First-principles data

1. monoclinic ScBiSb2Te6 [Pm]: HSE (remark: doubtful: it includes the strain energy of another functional's geometry) energy of mixing from BiSbTe3 and ScSbTe3 in the P2/m structure -18.91 meV/atom